Computed values

Formula; Symmetry; System; Theory; Remark; Result
niobium dioxide (NbO2); #205; -; r²SCAN; -; density of states within about 0.4 eV of the Fermi level 0.801 states/eV per atom
Be12Co; #139; -; PBE; -; density of states within about 0.4 eV of the Fermi level 0.164 states/eV per atom
Ta2W2Se5Te3; #156; -; LDA; doubtful: the average over energy may be far from the value at the Fermi level itself, and can even change the other way; density of states within about 0.4 eV of the Fermi level 0.393 states/eV per atom
TaWMo2S8; #156; -; vdW-DF2; doubtful; density of states within about 0.4 eV of the Fermi level 0.176 states/eV per atom
AgSi4; #69; -; PBE; -; density of states within about 0.4 eV of the Fermi level 0.295 states/eV per atom
Fe2PtNi9; #123; -; PBEsol; -; "density of states within about 0.4 eV of the Fermi level 1.016 states/eV per atom; spin polarisation near the Fermi level -49.94 %; largest spin moment on one atom 2.735 μB"
Nb2WMoS8; Pmm2; -2% biaxial strain in the (010) plane; r²SCAN; -; density of states within about 0.4 eV of the Fermi level 0.414 states/eV per atom
La3CoAl2O9; P4/mmm; -; PBEsol; doubtful; "density of states within about 0.4 eV of the Fermi level 0.182 states/eV per atom; spin polarisation near the Fermi level -63.23 %; largest spin moment on one atom 1.007 μB"